DFT results

Calculations on butanethiol adsorbed on TiN(111) fully covered by NH groups sitting where the next N atoms would be (slab cell with a surface area of 0.93 nm²) with transition-state theory on r2SCAN+rVV10 (remark: not checked against measurements) yield an Arrhenius Ea for molecular desorption at 250 °C of 0.50 eV, a log₁₀ of the Arrhenius prefactor for desorption of the intact molecule, in s⁻¹, at 250 °C of 17.2, a base-10 logarithm of the rate constant for desorption of the intact molecule in s⁻¹ at 150 °C of 11.2, a base-10 logarithm of the rate constant for desorption of the intact molecule in s⁻¹ at 250 °C of 12.4 and a base-10 logarithm of the rate constant for desorption of the intact molecule in s⁻¹ at 350 °C of 13.1.
With transition-state theory on HSE06-D3(BJ)//r2SCAN+rVV10, we obtain for H2 adsorbed on a full inhibitor layer of butylphosphonic acid (bound by BuPO3H2 + OH* → PC4H10O3* + H2O; 4.7 per nm²) on amorphous Ta2O5 with 4.7 OH per 100 Å² of surface (slab cell with a surface area of 1.27 nm²) (remark: r2SCAN+rVV10 missed its lab check on layers' densities and losses; one patch of a glass that a learned potential made; the reference surface relaxed to a lower form; the slab has a lower form) an Arrhenius Ea for molecular desorption at 250 °C of 0.07 eV, a base-10 logarithm of the rate constant for desorption of the intact molecule in s⁻¹ at 150 °C of 12.5, a base-10 logarithm of the rate constant for desorption of the intact molecule in s⁻¹ at 250 °C of 12.7, a base-10 logarithm of the rate constant for desorption of the intact molecule in s⁻¹ at 350 °C of 12.8 and a base-10 logarithm of the rate constant for desorption of the intact molecule in s⁻¹ at 450 °C of 12.9.